First-principles data

r²SCAN+rVV10 predicts that the 180° domain wall on (11-20) in wurtzite InN (the armchair inversion boundary, at -4% biaxial strain across the polar axis) (remark: one structure has almost no gap) has a d_mean(In) inside a domain of 2.125 angstrom, a mean bond distance around In atoms at the domain wall of 2.115 angstrom and a mean indium bond length at the transition state of the moving domain wall of 2.108 angstrom. r²SCAN+rVV10 predicts that brookite TiO2 with 4 In for Ti and 2 O vacancies in 8 formula units (energetically preferred among sampled configurations, mechanically free, P1 structure) (remark: not checked against measurements; the brookite cell is probably only metastable; the brookite cell is partly reconstructed; the brookite cell's phonons weren't tested) has a mean distance between indium and its coordinating neighbours of 2.155 angstrom, an effective coordination number (ECoN) of In of 5.6, a mean distance between titanium and its coordinating neighbours of 1.879 angstrom and an effective coordination number (ECoN) of Ti of 4.5. r²SCAN+rVV10 gives wurtzite Al₀.₀₈₃In₀.₉₁₇N, 180° domain wall, (101̄0) wall plane (zigzag inversion domain boundary (IDB*), single random configuration of 216 sites) a d_mean(In) inside a domain of 2.156 angstrom, a d_mean(Al) inside a domain of 1.926 angstrom, a mean bond distance around In atoms at the domain wall of 2.151 angstrom and a mean bond distance around Al atoms at the domain wall of 1.919 angstrom.